According to CHGNet 0.3.0+D3(BJ) (machine-learned potential), F2NaRb (space group R-3m) has a cell volume per atom of 17.1 A^3/atom.